Simulation summary

formula & space group & case & theory & remark & result \\
\hline
monoclinic BaPb$_3$S$_6$Sr$_2$ & C2/m & at the lattice parameters of BaCa$_2$Pb$_3$S$_6$ & PBEsol & - & lowest optical-branch frequency at the BZ center (negative for an imaginary mode) 55.82 cm^-1; average high-frequency dielectric constant 7.734; zero-frequency electronic refractive index (directional average) 2.781 \\
orthorhombic InTi & Pmma & - & PET-OMAD-S (machine-learned potential) & - & lowest optical-branch frequency at the BZ center (negative for an imaginary mode) 52.47 cm^-1 \\
Cs2LiAlCl6 & Fm-3m & +1.5% biaxial strain in the (111) plane & PBEsol & - & lowest optical-branch frequency at the BZ center (negative for an imaginary mode) 54.76 cm^-1 \\
Sn2Si3 & Imm2 & at 3 GPa & PBEsol & - & lowest optical-branch frequency at the BZ center (negative for an imaginary mode) 31.32 cm^-1 \\
rhombohedral MgSe$_5$Sn$_4$ & R$\bar{3}$m & biaxially strained by -1% in the (0001) plane & r2SCAN & - & lowest optical-branch frequency at the BZ center (negative for an imaginary mode) 26.09 cm^-1 \\
tetragonal Ge$_2$O$_8$ScTa & I$\bar{4}$m2 & - & PBEsol & - & lowest optical-branch frequency at the BZ center (negative for an imaginary mode) 99.62 cm^-1; average high-frequency dielectric constant 4.759; mean phonon thermal conductivity κ$_{ph}$ at a temperature of 300 K 8.578 W/m-K; basal-plane (⊥ c) lattice thermal conductivity at T = 300 K 8.064 W/m-K; κ$_{ph}$ ∥ c at 300 K 9.605 W/m-K; average lattice thermal conductivity of the isotopically pure crystal at 300 K 8.618 W/m-K \\
wurtzite manganous oxide & - & - & PBEsol & not the ground state & lowest optical-branch frequency at the BZ center (negative for an imaginary mode) 89.69 cm^-1 \\
hexagonal Ag$_3$Cu$_2$In & P$\bar{6}$m2 & - & PET-OMat-S (machine-learned potential) & - & lowest optical-branch frequency at the BZ center (negative for an imaginary mode) 43.45 cm^-1 \\
monoclinic BInN$_4$Sc$_2$ & Pm & - & SevenNet-l3i5 (machine-learned potential) & - & lowest optical-branch frequency at the BZ center (negative for an imaginary mode) -538.5 cm^-1 \\
trigonal Al$_3$As$_4$Ga$_3$N$_2$ & P3m1 & - & PBEsol & - & lowest optical-branch frequency at the BZ center (negative for an imaginary mode) 42.31 cm^-1 \\
TeO2 & Pmc21 & - & r2SCAN+D3(BJ) & - & lowest optical-branch frequency at the BZ center (negative for an imaginary mode) -44.08 cm^-1 \\
monoclinic Cu$_5$In & C2/m & biaxially strained by +3% in the (001) plane & r2SCAN & - & lowest optical-branch frequency at the BZ center (negative for an imaginary mode) 65.83 cm^-1 \\
rhombohedral KLiSbTl & R3m & - & AM05 & - & lowest optical-branch frequency at the BZ center (negative for an imaginary mode) 73.66 cm^-1 \\
tetragonal HfLaRh$_2$ & P4/mmm & - & r2SCAN & - & lowest optical-branch frequency at the BZ center (negative for an imaginary mode) 58.01 cm^-1; phonon-limited in-plane resistivity ρ$_{ab}$ at 300 K 56.08 uOhm cm; phonon-limited resistivity along the c axis at 300 K 50.50 uOhm cm; electron-phonon mass enhancement parameter λ 0.996; 300 K electron mean free path 2.572 nm \\
tetragonal Al$_3$MnRh$_2$ & P4/mmm & biaxially strained by +1.5% in the (001) plane & r2SCAN & - & lowest optical-branch frequency at the BZ center (negative for an imaginary mode) 115.6 cm^-1 \\
triclinic PSe$_4$Y & P$\bar{1}$ & pressurized to 1 GPa & r2SCAN+D3(BJ) & - & lowest optical-branch frequency at the BZ center (negative for an imaginary mode) 57.22 cm^-1 \\